{"formula": "Ru(chd)(CO)3 adsorbed on Al-terminated RuAl(100) precovered with 16.1 H per nm²", "case": "1.61 nm² cell, chd: 1,3-cyclohexadiene", "xc": "RPBE//rev-vdW-DF2", "remark": "the same calculation in rev-vdW-DF2 missed its lab check on clean surfaces", "adsorption energy ΔE_ads (exothermic negative) [eV]": 0.00, "change in adsorbate binding energy from the clean surface (positive = weakened, negative = strengthened) [eV]": -0.28}
{"formula": "SiO2-on-silicon system with (110) substrate orientation", "case": "Si atom (bonded to 2 O at 1.61 to 1.62 Å and 2 Si at 2.30 to 2.33 Å; bonded to the added O; 1.1 Å into the Si from the interface) at interstitial O (charge 0; 0.7 Å into the Si from the interface) in a stack", "xc": "HSE06 ΔSCF", "remark": "atoms' shifts narrowly missed their lab check; one small model of the interface; the frozen core made Si's shifts 12% too large in test molecules", "Si 2p core-level shift relative to the mean binding energy inside defect-free Si [eV]": 1.14}
{"formula": "Cu", "sg": "Fm-3m, #225", "case": "ordered alloy formed by replacing 1 out of every 16 Cu atoms with Ir, neutral Cu15Ir cell with Im-3m symmetry, [110] tension, lateral contraction and shears free to relax", "xc": "r2SCAN", "remark": "not checked against measurements; earlier instabilities weren't tested", "ideal tensile strength (first maximum of the true stress) [GPa]": 5.70, "critical engineering strain εc at peak tensile stress [%]": 7.5, "ideal tensile strength change (σ_alloy − σ_host)/σ_host [%]": 4.8}
{"formula": "an SnS-type monolayer of SnS", "case": "at -1% biaxial strain, in a form that is relaxed from a start with the two planes slid opposite ways, and the metals close together between the chalcogens, on the polar form's lattice", "xc": "r2SCAN+rVV10", "remark": "not checked against measurements", "relative energy E_rel with the polar configuration as reference [meV per 4-atom cell]": 424.88}
{"formula": "trigonal Te", "sg": "P3121, #152", "case": "chlorine substitutional, atoms exchanged with reservoirs of the pure elements", "xc": "HSE06", "remark": "an unsure finite-size correction; not checked against measurements", "E_form (EF at midgap) [eV]": -0.01}
{"formula": "the transition state of the gas-phase protolysis Sc(MeCp)3 + CH3OH → Sc(CH3O)(MeCp)2 + MeCpH", "case": "singlet path; MeCpH: 1-methylcyclopentadiene", "xc": "ωB97X-D3(BJ)", "bond-breaking Sc···C distance [angstrom]": 2.69, "Mayer bond order for the Sc-C bond being cleaved": 0.56, "bond-breaking H···O distance [angstrom]": 1.30, "Mayer bond order for the H-O bond being cleaved": 0.33, "Sc···O separation in the nascent bond [angstrom]": 2.07, "Mayer bond order (MBO) of the Sc–O bond being formed": 0.56}
{"formula": "aqueous [Ge(C3H2O4)2(OH)(H2O)]⁻ ion", "case": "octahedral, singlet, ligand bound by 4 carboxyl O; ligand, in any protonation state: malonate", "xc": "B3LYP-D4/C-PCM with no outer waters", "shortest germanium–carboxyl oxygen bond length [angstrom]": 1.893, "greatest interatomic distance between germanium and a carboxyl oxygen bonded to it [angstrom]": 1.912, "d(Ge–OH) [angstrom]": 1.809, "distance between germanium and the coordinated water oxygen [angstrom]": 2.064}
{"formula": "amorphous multicomponent oxide with In, Ga and Zn cations in a mole ratio of 1:1:4", "case": "Zn atom (bonded to 4 O and 1 H; to 4 O without the defect; 2.16 Å from the defect) at interstitial H (charge -1; as H on metal; nearest metals In at 1.8 Å, In at 2.1 Å, Zn at 2.2 Å, Zn at 2.4 Å and Zn at 3.2 Å)", "xc": "r2SCAN", "remark": "not checked against measurements; a learned potential made the glass; usually not the lowest form at this charge; without the cell's charged background, about 0.2 eV higher per unit of positive charge; with the core hole its sign may differ", "Zn 1s binding energy shift in the initial-state approximation, relative to the Zn mean in the pristine film [eV]": -0.01, "initial-state ΔBE(Zn 1s) vs. the same atom without the defect [eV]": -0.04}
{"formula": "a shorted capacitor of polar (Pca21) HfO2 (001) between Ti-ended TiN(111) electrodes", "case": "8 cation planes thick, rock-salt TiN strained to fit the film, abrupt single-domain model, polarization counted from cubic fluorite, with 1 O removed for each outermost cation at its top interface, at the top electrode", "xc": "r2SCAN+rVV10", "remark": "this method missed its lab check; electrons in the film probably pin an interface's barrier; includes any change in the interface's bonding", "ferroelectric modulation of the electron barrier height (polarisation away from minus towards the electrode) [eV]": 1.06}
{"formula": "phosphorus on Sc sites in the Al3Sc(111) / Ta-terminated WC-type TaN(0001) coincidence interface", "case": "1 solute per 0.87 nm², 1:4 surface unit cell match, twist angle 0°, TaN strain -1.6% and -1.6%", "xc": "RPBE", "remark": "not checked against measurements; an idealized interface, with no sites tried inside the TaN", "solute binding energy at the most stable site relative to a substitutional site in bulk Al3Sc, negative if bound [eV]": -1.12}
{"formula": "amorphous In-Ga-Zn oxide (In:Ga:Zn = 5:1:6)", "case": "O atom (bonded to 2 In and 2 Zn; 2.85 Å from the defect) (the higher in coupling of 2 such) at an O vacancy with one H 2.4 Å away (charge -1; as H on metal; the missing O was bonded to 1 In and 2 Zn; the metals nearest to the vacant site are Zn at 1.5 Å, Zn at 1.6 Å, In at 2.4 Å, Zn at 2.8 Å and Zn at 2.9 Å)", "xc": "HSE06 on r2SCAN geometries", "remark": "such values missed their lab check; a learned potential made the glass; it may ionize in a larger cell; metals trap two of the electrons, and in HSE06 such forms are almost never as stable as charge +1; the sign means little, as η is near 1", "¹⁷O quadrupolar coupling constant C_Q [MHz]": 3.88}
{"formula": "Re–Os pair (neutral atoms, isolated)", "case": "energies in the center-of-mass system, classical scattering by the repulsive branch of the lowest state identified", "xc": "scalar-relativistic LDA", "remark": "not checked against measurements", "transport cross section at 100 eV [Å²]": 5.02, "transport cross section at 300 eV [Å²]": 3.52, "transport cross section at 1000 eV [Å²]": 2.16, "transport cross section at 3000 eV [Å²]": 1.28}
{"formula": "In-Zn-O in the amorphous phase (In:Zn at. ratio 2:1)", "case": "O atom (bonded to 3 In and 1 Zn; 3.51 Å from the defect) at an O vacancy holding two H (charge 0; as two H on metals; the missing O was bonded to 4 In; nearest metals In at 1.9 Å, In at 2.1 Å, In at 2.4 Å, In at 2.6 Å and In at 3.4 Å)", "xc": "r2SCAN", "remark": "not checked against measurements; a learned potential made the glass; with the core hole its sign may differ", "O 1s binding energy shift in the initial-state approximation, relative to the O mean in the pristine film [eV]": -0.27, "initial-state ΔBE(O 1s) vs. the same atom without the defect [eV]": -0.01}
{"formula": "zinc-blende ZnS", "sg": "F-43m, #216", "case": "zinc-site silver, spin magnetic moments of 2 and 1 μB in charge states +1 and 0, respectively", "xc": "r2SCAN", "remark": "one charge would lose its carrier to a band; depends on the cell's size; this method missed its lab check", "trap level Et − Ev (+/0) [eV]": -0.01, "trap depth Ec − Et (+/0) [eV]": 2.72}
{"formula": "amorphous multicomponent oxide with In, Ga and Zn cations in a mole ratio of 2:1:3", "case": "In atom (bonded to 5 O and 1 H; to 5 O without the defect; 2.20 Å from the defect) at an O vacancy with one H 3.6 Å away (charge -1; as H on metal; the missing O was bonded to 1 In, 2 Ga and 1 Zn; the metals nearest to the vacant site are Ga at 1.3 Å, In at 1.7 Å, Zn at 2.7 Å, Ga at 3.1 Å and Zn at 3.3 Å)", "xc": "HSE06 on r2SCAN geometries", "remark": "such values missed their lab check, which had only other elements; a learned potential made the glass; metals trap two of the electrons, and in HSE06 such forms are almost never as stable as charge +1", "¹¹⁵In quadrupole coupling C_Q (eQV_zz/h) [MHz]": 175}
{"formula": "solid Pd(C8H5F3NO)2 (C8H5F3NO has SMILES [O-]C(=Cc1ccccn1)C(F)(F)F)", "case": "P-1 phase, molecular solid, 2 formula units in each primitive cell", "xc": "rev-vdW-DF2", "remark": "this method missed its lab check on differences between like compounds", "Δ_subE_ZPE [kJ/mol]": -2.5}
{"formula": "hexagonal GaN", "case": "arsenic-boron pair (As_N–B_Ga), q = +2, point group C1", "xc": "HSE06 at r2SCAN's lattice", "average distance between the defect B atom and 3 neighboring N atoms [angstrom]": 1.535}
{"formula": "ferroelectric o-phase (Pca21) Hf0.5Zr0.5O2 (001) layer between two grounded W (110) contacts", "case": "8 cation planes thick, ordered alloy, bcc W strained to fit the film, abrupt single-domain model, polarization counted from cubic fluorite, with Al in place of all the outermost cations and 1/2 O removed for each outermost cation at its top interface, at the top electrode", "xc": "TASK on r2SCAN+rVV10 geometries", "remark": "the same calculation in r2SCAN+rVV10 missed its lab check; includes any change in the interface's bonding", "ferroelectric modulation of the electron barrier height (polarisation away from minus towards the electrode) [eV]": 0.98}
{"formula": "an O vacancy with added 2 F near the interface of Si4O5N2 on Si(001)", "case": "0.6 Å into the Si from interface 2", "xc": "HSE06", "remark": "one site in one model; one charge is only metastable; this method missed its lab check", "defect level (+1/0) above EV of silicon [eV]": -0.39}
{"formula": "CH2CO on (010)-oriented NiSi with a mixed Ni/Si terminating layer (crystal axes chosen so that b < a < c)", "xc": "optB88-vdW//rev-vdW-DF2", "remark": "the same calculation in rev-vdW-DF2 missed its lab check", "adsorption energy ΔE_ads (exothermic negative) [eV]": -2.52, "formation energy referenced to gas-phase CH4, H2O and H2 [eV]": 1.26}
{"formula": "NbSi2", "sg": "P6222, #180", "case": "rhenium interstitial", "xc": "r2SCAN", "remark": "not checked against measurements", "E_sol(Re) vs. bulk Re [eV]": 3.86}
{"formula": "otherwise uncovered Si0.5Ge0.5(001)-2×1, commensurate with the silicon lattice at −2.0% strain", "case": "reaction SiHCl* → SiH* + Cl* (decomposition of an adsorbed fragment; the group's Cl moves to a surface Si atom that is two bonds from its site) bridging the two atoms of one dimer (Si and Si), surface supercell of 2.36 nm²", "xc": "transition-state theory on rev-vdW-DF2//r2SCAN+rVV10", "remark": "r2SCAN+rVV10 missed its lab check on barriers; may be too high, as neighbouring dimers tilt alike at a saddle; one random arrangement of the alloy", "decadic logarithm of the kinetic constant for passing over the barrier, k in s⁻¹, at 400 °C": 9.2, "decadic logarithm of the kinetic constant for passing over the barrier, k in s⁻¹, at 600 °C": 10.0, "decadic logarithm of the kinetic constant for passing over the barrier, k in s⁻¹, at 800 °C": 10.5, "decadic logarithm of the kinetic constant for passing over the barrier, k in s⁻¹, at 1000 °C": 10.8}
{"formula": "H2(ads) → 2 H(ads) on Si-terminated tetragonal WSi2(112), F precoverage 7.2 nm⁻²", "case": "A = 1.24 nm²", "xc": "r2SCAN+rVV10//rev-vdW-DF2", "remark": "not checked against measurements; the surface itself rearranges; may include a further rebuilding of the surface", "ΔE of reaction with adsorbates at infinite separation [eV]": -0.69}
{"formula": "corundum (Al2O3)", "case": "gallium-vacancy pair (Ga_Al–V_Al), charge -2, spin 1/2, about C1 symmetry, nucleus: O with 3 Al at 1.77 to 1.85 Å, 2.71 Å from the atom with the most spin", "xc": "r2SCAN on HSE06 geometries", "e²qQ/h for ¹⁷O [MHz]": 3.77, "spin-up minus spin-down electron count in the atom's Voronoi cell [electrons]": 0.033}
{"formula": "a-Ga2O3", "case": "O atom (neighbours Ga at 1.90 Å (which has 4 O), Ga at 1.94 Å (4 O), Ga at 1.98 Å (5 O); 1.47 Å from the defect) at an O vacancy (charge +2; the missing O was bonded to 4 Ga; nearest metals Ga at 2.1 Å, Ga at 2.1 Å, Ga at 2.3 Å, Ga at 2.4 Å and Ga at 3.1 Å), broadening width 1 eV, energies corrected to reproduce the experimental peak in ZnO", "xc": "r2SCAN with half a core hole", "remark": "not checked against measurements; a learned potential made the glass", "X-ray absorption cross-section σ at O K-edge peak 1 of 3 [Mb]": 1.44, "peak absorption cross section at the oxygen K edge (2nd peak out of 3) [Mb]": 0.70, "O K-edge NEXAFS cross section at the 3rd of 3 maxima [Mb]": 0.82}
{"formula": "Al", "sg": "Fm-3m", "case": "Os migration by the vacancy mechanism, on Al's site, paired with a vacancy of Al", "xc": "r2SCAN", "m_Os, lowest-energy state [μ_B]": 0, "ground-state relaxation volume [Å³]": -12.2, "closest Os-Al contact in the lowest-energy structure [angstrom]": 2.65}
{"formula": "reaction Co(Me-amd)2* → Co(CH3NC(CH2)NCH3)(Me-amd)* + H* on Si-terminated CoSi2(111) precovered with 5.4 CH3 per nm²", "case": "1.49 nm² cell, Me-amd: N,N'-dimethylacetamidinate", "xc": "optB88-vdW//rev-vdW-DF2", "remark": "the same calculation in rev-vdW-DF2 missed its lab check on clean surfaces' barriers; the surface itself rearranges", "saddle-point energy with respect to the gaseous reactant [eV]": -1.63, "difference in gas-referenced transition-state energy between the covered and clean surfaces (covered − clean) [eV]": 1.65}
{"formula": "Ta2C", "sg": "P-3m1, #164", "case": "osmium diffusing by the vacancy mechanism, substitutional on the Ta site, paired with V_Ta", "xc": "r2SCAN", "remark": "not checked against measurements", "Eb(solute–vacancy), with Eb > 0 for attraction [eV]": 0.48}
{"formula": "clean m-HfO2(-111)", "case": "intact adsorbed H2O2, adsorbate coverage of 0.76 per nm²", "xc": "r2SCAN on r2SCAN+rVV10 geometries", "remark": "at best metastable, as a reacted form is lower", "adsorption-induced vacuum level shift ΔE_vac (relative to the surface without adsorbate) [eV]": 0.27}
{"formula": "monoclinic ZrO2", "case": "zirconium-site rhodium, charge +1, spin 1, about C1 symmetry, nucleus: O with 1 Rh at 1.82 Å and 2 Zr at 2.37 to 2.43 Å, 1.82 Å from the atom with the most spin", "xc": "HSE06", "smallest-magnitude principal value of the ¹⁷O hyperfine tensor [MHz]": -18.3, "intermediate-magnitude principal value of the ¹⁷O hyperfine tensor [MHz]": 22.1, "¹⁷O A-tensor eigenvalue of largest magnitude [MHz]": -65.0, "A_iso^core(¹⁷O) [MHz]": 36.5}
{"formula": "BiSbTe3", "sg": "P2/m, #10", "case": "hydrogen interstitial, chemically ordered alloy", "xc": "r2SCAN+rVV10", "QTAIM charge of the H atom with the defect in the +1 charge state [e]": -0.08, "QTAIM charge of the H atom with the defect in the -1 charge state [e]": -0.31}
{"formula": "(110) facet of α-PdCl2", "case": "reaction Pd(OCH3)2* → Pd vacancy + Pd(OCH3)2(g) at a top Pd atom (originally bonded to 4 Cl), cell area 1.55 nm²", "xc": "r2SCAN+rVV10", "remark": "not checked against measurements", "ΔE_des of the etch product [eV]": 5.21}